{"formula": "bare (0001) face of ruthenium", "case": "(cyclopentadienyl)tris(dimethylamido)hafnium adsorbed on a full inhibitor layer of (dimethylamino)dimethyl(octyl)silane (bound by SiMe2(nOct)(NMe2) → SiC12H28N* + ½ H2; 1.9 per nm²), less one molecule per cell,, 1.57 nm² surface unit cell", "xc": "r2SCAN+rVV10", "remark": "a better pose may have been missed; the inhibitors move aside, over an unknown barrier; the reference layer relaxed to a lower form", "shortest hydrogen–ruthenium distance, from the molecule to the surface [Å]": 2.38, "precursor Hf height relative to the top of the undisturbed layer (highest heavy atom) [Å]": 0.4, "sum of the Bader net atomic charges over the adsorbed molecule [e]": 0.00}